Relaxed structures from a DFT study of Ni on Mg's site in MgO (Fm-3m)

They can include metastable forms and reference structures, such as a clean host or a free molecule. Learned potentials proposed many of the starting structures, and made any amorphous part.

A periodic cell (Mg174NiO175, charge +1, net moment 1 μB), relaxed in r2SCAN:
350
Lattice="-14.7133 -6.3057 0 0 -6.3057 14.7133 2.1019 10.5095 12.6114" pbc="T T T"
Ni 0 0 0
Mg -12.624 -6.305 2.128
O -12.621 -4.213 2.097
Mg -10.513 -4.205 2.106
O -8.411 -4.206 2.098
Mg -8.41 -2.103 2.103
O -6.303 -2.099 2.098
Mg -4.202 -2.1 2.106
Mg -2.09 0.001 2.128
O 0 0.001 2.125
O -12.614 -6.305 4.21
Mg -10.51 -6.305 4.209
Mg -12.61 -4.202 4.213
O -10.513 -4.206 4.201
Mg -8.408 -4.203 4.205
O -6.306 -4.202 4.201
Mg -10.51 -2.102 4.204
O -8.409 -2.102 4.201
Mg -6.307 -2.102 4.205
O -4.202 -2.098 4.201
Mg -2.104 -2.102 4.213
O -6.303 0 4.199
Mg -4.204 0.001 4.209
O -2.1 0.001 4.21
Mg 0 0.001 4.238
Mg -2.104 2.104 4.213
O -0.001 2.099 4.21
Mg -12.609 -6.305 6.315
O -10.51 -6.305 6.307
Mg -8.408 -6.305 6.307
O -12.612 -4.203 6.31
Mg -10.509 -4.203 6.309
O -8.409 -4.203 6.305
Mg -6.307 -4.203 6.306
O -4.204 -4.202 6.304
Mg -12.611 -2.101 6.308
O -10.511 -2.102 6.306
Mg -8.408 -2.102 6.306
O -6.306 -2.101 6.305
Mg -4.206 -2.101 6.308
O -2.103 -2.101 6.308
Mg 0 -2.103 6.313
Mg -10.51 -0.001 6.303
O -8.408 0.001 6.305
Mg -6.307 0 6.307
O -4.205 0.001 6.308
Mg -2.105 0.001 6.315
O 0 0.001 6.314
O -6.306 2.102 6.306
Mg -4.205 2.103 6.309
O -2.102 2.103 6.31
Mg 0 2.105 6.315
O 0 4.205 6.308
Mg -12.611 -8.408 8.408
O -12.612 -6.307 8.412
Mg -10.508 -6.306 8.41
O -8.407 -6.306 8.41
Mg -6.307 -6.306 8.407
Mg -12.611 -4.204 8.411
O -10.51 -4.203 8.411
Mg -8.408 -4.204 8.409
O -6.306 -4.203 8.409
Mg -4.206 -4.203 8.406
O -2.103 -4.204 8.406
O -12.612 -2.096 8.413
Mg -10.509 -2.101 8.408
O -8.409 -2.1 8.41
Mg -6.307 -2.101 8.409
O -4.205 -2.102 8.41
Mg -2.104 -2.102 8.408
O -0.001 -2.103 8.41
Mg -12.611 0.001 8.403
O -10.513 0.004 8.41
Mg -8.408 0 8.407
O -6.308 0.002 8.411
Mg -4.206 0.001 8.411
O -2.103 0 8.412
Mg 0 0 8.412
O -8.411 2.105 8.41
Mg -6.306 2.102 8.408
O -4.205 2.103 8.411
Mg -2.103 2.103 8.411
O 0 2.103 8.413
Mg -4.203 4.205 8.408
O -2.101 4.206 8.411
Mg 0 4.206 8.41
O 0.003 6.31 8.41
O -12.615 -8.412 10.513
Mg -10.51 -8.409 10.509
Mg -12.611 -6.307 10.51
O -10.511 -6.308 10.513
Mg -8.409 -6.306 10.51
O -6.302 -6.306 10.514
O -12.612 -4.204 10.512
Mg -10.51 -4.205 10.51
O -8.408 -4.203 10.512
Mg -6.307 -4.203 10.509
O -4.202 -4.206 10.513
Mg -2.105 -4.203 10.501
O -0.001 -4.208 10.504
Mg -12.611 -2.106 10.507
O -10.513 -2.097 10.514
Mg -8.409 -2.101 10.51
O -6.307 -2.101 10.513
Mg -4.205 -2.102 10.51
O -2.1 -2.105 10.514
Mg -0.001 -2.104 10.506
O -12.611 0.021 10.528
Mg -10.51 0.003 10.506
O -8.413 0.006 10.515
Mg -6.307 0.001 10.51
O -4.205 0 10.514
Mg -2.103 0 10.511
O 0 -0.005 10.516
Mg -12.612 2.115 10.484
O -10.518 2.111 10.515
Mg -8.41 2.103 10.506
O -6.31 2.106 10.514
Mg -4.203 2.103 10.511
O -2.101 2.103 10.513
Mg 0 2.102 10.511
O -8.426 4.204 10.528
Mg -6.3 4.204 10.507
O -4.202 4.206 10.512
Mg -2.1 4.206 10.51
O 0.003 4.21 10.514
O -2.096 6.312 10.515
Mg 0.001 6.31 10.506
O -12.621 -10.519 12.617
Mg -12.613 -8.412 12.608
O -10.516 -8.414 12.617
Mg -8.41 -8.409 12.611
O -12.615 -6.312 12.615
Mg -10.511 -6.308 12.611
O -8.41 -6.308 12.613
Mg -6.312 -6.306 12.608
O -4.186 -6.306 12.63
Mg -12.612 -4.207 12.611
O -10.511 -4.205 12.613
Mg -8.41 -4.205 12.611
O -6.304 -4.206 12.615
Mg -4.203 -4.205 12.608
O -2.094 -4.213 12.617
Mg -0.001 -4.218 12.586
O -12.612 -2.105 12.612
Mg -10.508 -2.107 12.612
O -8.412 -2.097 12.613
Mg -6.307 -2.102 12.611
O -4.201 -2.106 12.617
Mg -2.102 -2.105 12.608
O -0.001 -2.122 12.63
Mg -12.611 -0.043 12.611
O -10.53 0.019 12.612
Mg -8.408 0.001 12.612
O -6.309 0.004 12.613
Mg -4.203 0 12.612
O -2.099 -0.005 12.615
Mg -0.001 0.004 12.609
Mg -10.506 2.1 12.611
O -8.425 2.123 12.612
Mg -6.299 2.1 12.612
O -4.202 2.103 12.613
Mg -2.101 2.103 12.612
O 0 2.102 12.612
O -12.612 2.245 12.611
O -10.649 4.204 12.612
Mg -8.363 4.204 12.612
O -6.3 4.205 12.612
Mg -4.198 4.206 12.612
O -2.096 4.211 12.612
Mg -0.002 4.2 12.611
Mg -6.301 6.308 12.612
O -4.199 6.311 12.612
Mg -2.1 6.309 12.612
O 0.021 6.325 12.612
O -2.085 8.429 12.611
Mg -0.003 8.406 12.611
Mg -12.609 -10.507 14.713
O -10.527 -10.53 14.713
O -12.633 -8.427 14.713
Mg -10.512 -8.41 14.713
O -8.414 -8.413 14.713
Mg -6.312 -8.409 14.713
Mg -12.611 -6.301 14.713
O -10.516 -6.312 14.713
Mg -8.414 -6.307 14.713
O -6.312 -6.307 14.713
Mg -4.249 -6.305 14.713
O -1.963 -6.305 14.713
O -0.001 -4.346 14.713
O -12.612 -4.204 14.713
Mg -10.511 -4.204 14.713
O -8.411 -4.204 14.712
Mg -6.313 -4.202 14.713
O -4.188 -4.224 14.713
Mg -2.106 -4.201 14.713
Mg -12.612 -2.105 14.716
O -10.513 -2.097 14.71
Mg -8.41 -2.101 14.713
O -6.303 -2.105 14.712
Mg -4.204 -2.103 14.713
O -2.082 -2.12 14.713
Mg -0.001 -2.058 14.713
O -12.611 0.021 14.695
Mg -10.51 0.004 14.717
O -8.412 0.005 14.708
Mg -6.305 0 14.714
O -4.2 -0.004 14.712
Mg -2.104 0.006 14.713
O -0.001 0.003 14.713
Mg -12.612 2.116 14.739
O -10.518 2.112 14.708
Mg -8.41 2.103 14.717
O -6.309 2.105 14.71
Mg -4.202 2.104 14.714
O -2.101 2.104 14.712
Mg -0.001 2.106 14.713
O -8.426 4.204 14.695
Mg -6.3 4.205 14.717
O -4.202 4.207 14.712
Mg -2.101 4.207 14.714
O 0.003 4.21 14.71
Mg -4.203 6.308 14.714
O -2.097 6.313 14.708
Mg 0.001 6.31 14.717
O 0.008 8.418 14.708
Mg -12.613 -8.411 16.819
O -10.516 -8.414 16.81
O -12.616 -6.311 16.811
Mg -10.512 -6.307 16.815
O -8.41 -6.308 16.813
Mg -6.312 -6.306 16.818
O -4.186 -6.305 16.797
Mg -12.612 -4.204 16.814
O -10.512 -4.204 16.812
Mg -8.41 -4.204 16.814
O -6.302 -4.207 16.811
Mg -4.202 -4.205 16.819
O -2.094 -4.213 16.81
Mg -0.001 -4.217 16.841
O -12.612 -2.096 16.809
Mg -10.509 -2.101 16.814
O -8.408 -2.101 16.811
Mg -6.306 -2.102 16.815
O -4.199 -2.107 16.81
Mg -2.102 -2.105 16.819
O -0.001 -2.122 16.797
Mg -12.612 0.002 16.819
O -10.512 0.004 16.811
Mg -8.407 0 16.815
O -6.306 0 16.811
Mg -4.204 0 16.815
O -2.1 -0.005 16.811
Mg -0.001 0.005 16.818
O -12.612 2.106 16.82
Mg -10.508 2.101 16.824
O -8.41 2.105 16.812
Mg -6.305 2.102 16.816
O -4.204 2.102 16.812
Mg -2.103 2.104 16.815
O 0 2.103 16.813
O -6.31 4.205 16.811
Mg -4.203 4.205 16.815
O -2.101 4.207 16.812
Mg -0.001 4.206 16.815
Mg -2.103 6.307 16.816
O 0.002 6.311 16.812
O -12.615 -8.411 18.914
Mg -12.612 -6.307 18.915
O -10.512 -6.308 18.914
Mg -8.409 -6.306 18.916
O -12.613 -4.205 18.912
Mg -10.51 -4.204 18.913
O -8.407 -4.205 18.914
Mg -6.306 -4.203 18.917
O -4.202 -4.206 18.915
Mg -12.612 -2.101 18.913
O -10.51 -2.101 18.912
Mg -8.407 -2.102 18.914
O -6.304 -2.103 18.914
Mg -4.205 -2.102 18.918
O -2.1 -2.105 18.915
Mg -0.001 -2.103 18.922
O -12.612 0.001 18.915
Mg -10.509 0 18.917
O -8.408 0 18.914
Mg -6.305 0 18.916
O -4.203 -0.002 18.915
Mg -2.103 0 18.917
O -0.001 -0.005 18.912
O -10.509 2.102 18.919
Mg -8.406 2.102 18.919
O -6.306 2.102 18.916
Mg -4.205 2.102 18.916
O -2.102 2.101 18.914
Mg -0.002 2.103 18.914
O -4.205 4.204 18.915
Mg -2.104 4.205 18.915
O -0.001 4.205 18.913
Mg -0.002 6.307 18.917
O -12.612 -6.306 21.017
Mg -12.612 -4.206 21.009
O -10.51 -4.204 21.015
Mg -8.407 -4.204 21.016
O -12.612 -2.102 21.011
Mg -10.507 -2.102 21.01
O -8.408 -2.102 21.017
Mg -6.306 -2.102 21.018
O -4.204 -2.102 21.02
Mg -2.103 -2.101 21.022
Mg -12.612 0.002 21.012
O -10.51 -0.001 21.017
Mg -8.406 0 21.017
O -6.306 -0.001 21.019
Mg -4.204 0 21.019
O -2.101 0 21.019
Mg -0.001 0 21.017
O -8.408 2.101 21.021
Mg -6.305 2.102 21.019
O -4.204 2.102 21.02
Mg -2.104 2.102 21.016
O -0.001 2.101 21.015
O -2.103 4.204 21.018
Mg -0.004 4.204 21.01
O -12.612 -4.201 23.115
Mg -10.508 -4.205 23.111
Mg -12.612 -2.102 23.087
O -10.513 -2.102 23.115
Mg -8.408 -2.102 23.116
O -6.31 -2.102 23.125
Mg -10.508 0 23.112
O -8.411 -0.003 23.124
Mg -6.306 0 23.12
O -4.203 0.001 23.124
Mg -2.102 0.001 23.12
O -6.307 2.1 23.124
Mg -4.204 2.102 23.12
O -2.099 2.105 23.123
Mg -0.002 2.101 23.111
Mg -2.103 4.204 23.116
O 0.002 4.204 23.115
O -12.612 -2.102 25.2
Mg -10.522 -2.102 25.197
Mg -8.411 -0.002 25.219
O -6.309 -0.002 25.227
Mg -4.202 0.001 25.222
O -4.201 2.104 25.226
Mg -2.1 2.103 25.219
O 0.008 2.112 25.228
Mg 0.012 4.204 25.197

A periodic cell (Mg174NiO175, net moment 2 μB), relaxed in r2SCAN:
350
Lattice="-14.7133 -6.3057 0 0 -6.3057 14.7133 2.1019 10.5095 12.6114" pbc="T T T"
Ni 0 0 0
Mg -12.618 -6.305 2.096
O -12.614 -4.206 2.1
Mg -10.511 -4.205 2.101
O -8.408 -4.204 2.102
Mg -8.409 -2.102 2.102
O -6.306 -2.101 2.102
Mg -4.203 -2.101 2.101
Mg -2.096 0 2.096
O 0 0 2.111
O -12.613 -6.305 4.204
Mg -10.511 -6.305 4.203
Mg -12.613 -4.205 4.203
O -10.511 -4.204 4.203
Mg -8.408 -4.204 4.204
O -6.306 -4.203 4.204
Mg -10.511 -2.102 4.204
O -8.408 -2.102 4.204
Mg -6.306 -2.102 4.204
O -4.204 -2.101 4.203
Mg -2.101 -2.101 4.203
O -6.306 0 4.204
Mg -4.203 0 4.203
O -2.101 0 4.204
Mg 0 0 4.212
Mg -2.101 2.101 4.203
O 0 2.101 4.204
Mg -12.611 -6.306 6.306
O -10.51 -6.306 6.306
Mg -8.408 -6.305 6.306
O -12.612 -4.204 6.306
Mg -10.51 -4.204 6.306
O -8.408 -4.203 6.306
Mg -6.306 -4.203 6.306
O -4.204 -4.203 6.306
Mg -12.612 -2.102 6.306
O -10.51 -2.102 6.306
Mg -8.408 -2.102 6.306
O -6.306 -2.102 6.306
Mg -4.204 -2.102 6.306
O -2.102 -2.101 6.306
Mg 0 -2.102 6.306
Mg -10.51 0 6.306
O -8.408 0 6.306
Mg -6.306 0 6.306
O -4.204 0 6.306
Mg -2.103 0 6.307
O 0 0 6.308
O -6.306 2.102 6.306
Mg -4.204 2.102 6.306
O -2.102 2.102 6.306
Mg 0 2.103 6.307
O 0 4.204 6.306
Mg -12.612 -8.408 8.408
O -12.612 -6.306 8.408
Mg -10.51 -6.306 8.408
O -8.408 -6.306 8.408
Mg -6.306 -6.305 8.408
Mg -12.612 -4.204 8.408
O -10.51 -4.204 8.408
Mg -8.408 -4.204 8.408
O -6.306 -4.203 8.408
Mg -4.204 -4.204 8.408
O -2.102 -4.204 8.408
O -12.612 -2.101 8.408
Mg -10.51 -2.101 8.408
O -8.408 -2.101 8.408
Mg -6.306 -2.102 8.408
O -4.204 -2.102 8.408
Mg -2.102 -2.102 8.408
O 0 -2.102 8.408
Mg -12.612 0.002 8.409
O -10.51 0.001 8.408
Mg -8.408 0.001 8.408
O -6.306 0 8.408
Mg -4.204 0 8.408
O -2.102 0 8.408
Mg 0 0 8.409
O -8.409 2.102 8.408
Mg -6.306 2.102 8.408
O -4.204 2.102 8.408
Mg -2.102 2.102 8.408
O 0 2.102 8.408
Mg -4.204 4.204 8.408
O -2.102 4.204 8.408
Mg 0 4.205 8.408
O 0 6.307 8.408
O -12.612 -8.408 10.51
Mg -10.51 -8.408 10.51
Mg -12.612 -6.306 10.51
O -10.51 -6.306 10.51
Mg -8.408 -6.306 10.51
O -6.306 -6.306 10.51
Mg -4.203 -6.305 10.511
O -12.612 -4.204 10.51
Mg -10.51 -4.204 10.51
O -8.408 -4.204 10.51
Mg -6.306 -4.204 10.51
O -4.204 -4.204 10.51
Mg -2.101 -4.205 10.511
O 0 -4.205 10.51
Mg -12.612 -2.102 10.509
O -10.51 -2.102 10.51
Mg -8.408 -2.101 10.51
O -6.306 -2.102 10.51
Mg -4.204 -2.102 10.51
O -2.102 -2.103 10.51
Mg 0 -2.103 10.511
O -12.612 0.001 10.511
Mg -10.511 0.001 10.51
O -8.409 0.001 10.51
Mg -6.306 0 10.51
O -4.204 0 10.51
Mg -2.102 0 10.51
O 0 0 10.51
Mg -12.612 2.109 10.516
O -10.512 2.104 10.512
Mg -8.409 2.103 10.511
O -6.306 2.102 10.51
Mg -4.204 2.102 10.51
O -2.102 2.102 10.51
Mg 0 2.102 10.51
O -8.408 4.204 10.511
Mg -6.305 4.204 10.509
O -4.204 4.204 10.509
Mg -2.102 4.205 10.51
O 0 4.204 10.51
O -2.101 6.307 10.51
Mg 0.001 6.307 10.51
O -12.614 -10.511 12.614
Mg -12.613 -8.409 12.612
O -10.511 -8.408 12.612
Mg -8.409 -8.408 12.612
O -12.612 -6.306 12.612
Mg -10.51 -6.306 12.612
O -8.409 -6.306 12.611
Mg -6.307 -6.306 12.611
O -4.204 -6.305 12.613
Mg -2.096 -6.305 12.618
Mg -12.612 -4.204 12.611
O -10.51 -4.204 12.611
Mg -8.408 -4.204 12.611
O -6.306 -4.204 12.612
Mg -4.203 -4.205 12.612
O -2.1 -4.206 12.614
Mg 0 -4.21 12.618
O -12.612 -2.103 12.611
Mg -10.509 -2.102 12.611
O -8.408 -2.101 12.611
Mg -6.306 -2.102 12.612
O -4.204 -2.102 12.612
Mg -2.101 -2.103 12.613
O -0.001 -2.102 12.613
Mg -12.612 -0.008 12.611
O -10.511 0.001 12.611
Mg -8.409 0.002 12.611
O -6.306 0 12.612
Mg -4.204 0 12.612
O -2.102 0 12.612
Mg -0.001 0.001 12.611
O -12.612 2.093 12.611
Mg -10.516 2.109 12.611
O -8.408 2.103 12.611
Mg -6.305 2.101 12.611
O -4.204 2.102 12.612
Mg -2.102 2.102 12.611
O -0.001 2.102 12.611
O -10.501 4.204 12.611
Mg -8.4 4.204 12.611
O -6.304 4.204 12.611
Mg -4.203 4.204 12.611
O -2.102 4.205 12.611
Mg -0.001 4.204 12.611
Mg -6.306 6.307 12.611
O -4.204 6.306 12.611
Mg -2.101 6.308 12.611
O 0.001 6.307 12.611
O -2.102 8.409 12.611
Mg 0.006 8.414 12.611
Mg -12.618 -10.516 14.713
O -10.51 -10.511 14.713
O -12.613 -8.408 14.713
Mg -10.511 -8.409 14.713
O -8.409 -8.408 14.713
Mg -6.307 -8.408 14.713
Mg -12.611 -6.305 14.713
O -10.51 -6.306 14.713
Mg -8.409 -6.306 14.713
O -6.308 -6.306 14.713
Mg -4.213 -6.305 14.713
O -2.111 -6.305 14.713
O -12.612 -4.204 14.713
Mg -10.51 -4.204 14.713
O -8.408 -4.204 14.713
Mg -6.307 -4.203 14.713
O -4.204 -4.205 14.713
Mg -2.096 -4.21 14.713
O 0 -4.195 14.713
Mg -12.612 -2.102 14.714
O -10.51 -2.101 14.713
Mg -8.408 -2.101 14.713
O -6.306 -2.102 14.713
Mg -4.203 -2.103 14.713
O -2.101 -2.102 14.713
Mg -0.001 -2.093 14.713
O -12.612 0.001 14.712
Mg -10.511 0.002 14.712
O -8.409 0.001 14.713
Mg -6.306 0 14.713
O -4.204 0 14.713
Mg -2.103 0.001 14.713
O -0.001 0.002 14.713
Mg -12.612 2.109 14.707
O -10.512 2.104 14.711
Mg -8.409 2.103 14.712
O -6.306 2.102 14.713
Mg -4.204 2.102 14.713
O -2.102 2.102 14.713
Mg -0.001 2.103 14.713
O -8.408 4.204 14.712
Mg -6.305 4.204 14.714
O -4.204 4.204 14.713
Mg -2.102 4.205 14.713
O 0 4.204 14.713
Mg -4.204 6.306 14.713
O -2.102 6.307 14.713
Mg 0.001 6.307 14.712
O 0.002 8.41 14.711
Mg -12.613 -8.409 16.814
O -10.511 -8.408 16.815
O -12.612 -6.306 16.815
Mg -10.51 -6.306 16.815
O -8.409 -6.306 16.815
Mg -6.307 -6.305 16.816
O -4.204 -6.305 16.814
Mg -12.612 -4.204 16.815
O -10.51 -4.204 16.815
Mg -8.408 -4.204 16.815
O -6.306 -4.204 16.815
Mg -4.203 -4.205 16.814
O -2.1 -4.206 16.813
Mg -0.001 -4.21 16.809
O -12.612 -2.101 16.815
Mg -10.51 -2.101 16.815
O -8.408 -2.101 16.815
Mg -6.306 -2.102 16.815
O -4.204 -2.102 16.815
Mg -2.101 -2.103 16.814
O -0.001 -2.102 16.814
Mg -12.612 0.002 16.814
O -10.51 0.001 16.814
Mg -8.408 0.001 16.815
O -6.306 0 16.815
Mg -4.204 0 16.815
O -2.102 0 16.815
Mg -0.001 0.001 16.816
O -12.612 2.104 16.815
Mg -10.511 2.103 16.814
O -8.409 2.102 16.815
Mg -6.306 2.102 16.815
O -4.204 2.102 16.815
Mg -2.102 2.102 16.815
O 0 2.102 16.815
O -6.306 4.204 16.815
Mg -4.204 4.204 16.815
O -2.102 4.204 16.815
Mg 0 4.205 16.815
Mg -2.102 6.307 16.815
O 0 6.307 16.814
O -12.612 -8.408 18.917
Mg -12.612 -6.306 18.917
O -10.51 -6.306 18.917
Mg -8.408 -6.306 18.917
O -12.612 -4.204 18.917
Mg -10.51 -4.204 18.917
O -8.408 -4.204 18.917
Mg -6.306 -4.204 18.917
O -4.204 -4.204 18.917
Mg -12.612 -2.101 18.916
O -10.51 -2.101 18.917
Mg -8.408 -2.102 18.917
O -6.306 -2.102 18.917
Mg -4.204 -2.102 18.917
O -2.102 -2.102 18.917
Mg 0 -2.103 18.916
O -12.612 0.001 18.917
Mg -10.51 0.001 18.917
O -8.408 0 18.917
Mg -6.306 0 18.917
O -4.204 0 18.917
Mg -2.102 0 18.917
O 0 0 18.917
O -10.51 2.102 18.917
Mg -8.408 2.102 18.917
O -6.306 2.102 18.917
Mg -4.204 2.102 18.917
O -2.102 2.102 18.917
Mg -0.001 2.102 18.917
O -4.204 4.204 18.917
Mg -2.102 4.204 18.917
O -0.001 4.204 18.917
Mg 0 6.306 18.917
O -12.612 -6.305 21.019
Mg -12.612 -4.204 21.018
O -10.51 -4.203 21.019
Mg -8.408 -4.203 21.019
O -12.612 -2.102 21.017
Mg -10.509 -2.102 21.018
O -8.408 -2.102 21.019
Mg -6.306 -2.102 21.019
O -4.204 -2.102 21.019
Mg -2.102 -2.102 21.019
Mg -12.612 0.001 21.019
O -10.51 0 21.019
Mg -8.408 0 21.019
O -6.306 0 21.019
Mg -4.204 0 21.019
O -2.102 0 21.019
Mg 0 0 21.019
O -8.408 2.102 21.019
Mg -6.306 2.102 21.019
O -4.204 2.102 21.019
Mg -2.102 2.102 21.019
O 0 2.102 21.019
O -2.102 4.204 21.019
Mg -0.001 4.204 21.018
O -12.612 -4.202 23.121
Mg -10.511 -4.203 23.122
Mg -12.612 -2.102 23.113
O -10.511 -2.102 23.121
Mg -8.409 -2.102 23.122
O -6.306 -2.102 23.121
Mg -10.511 -0.001 23.122
O -8.409 0 23.122
Mg -6.306 0 23.121
O -4.204 0 23.121
Mg -2.102 0.001 23.121
O -6.306 2.102 23.121
Mg -4.204 2.102 23.121
O -2.102 2.102 23.122
Mg 0.001 2.103 23.122
O 0.001 4.204 23.121
O -12.612 -2.102 25.214
Mg -10.516 -2.102 25.229
Mg -8.409 -0.001 25.224
O -6.306 0 25.223
Mg -4.204 0.001 25.223
O -4.204 2.102 25.223
Mg -2.101 2.103 25.224
O 0.002 2.104 25.225
